Calculated properties

| compound | system | functional | mean coordination bond length ⟨Ga–N(ring)⟩ [Å] | d_avg(Ga–OH₂) [Å] | number of H-bonds donated by the solute to the outer waters | number of solute–outer water hydrogen bonds with the solute as acceptor |
|---|---|---|---|---|---|---|
| [Ga(C₆H₅N₃)₂(H₂O)₄]³⁺ in aqueous solution | octahedral, singlet, ligand bound by 2 ring N, protonated at ring N ×2; ligand, in any protonation state: benzotriazole | B3LYP-D4/C-PCM with 12 explicit outer waters | 2.051 | 2.013 | 9 | 1 |